Simulation summary

RPBE//r2SCAN+rVV10 predicts that the (111) surface of CoSi2, terminated by a Si-Co-Si trilayer and initially bare, after adsorbing 0.9 Cl per square nanometre (1.10 nm² cell) has a WF of 4.95 eV and a Φ(modified) − Φ(unmodified) of -0.10 eV.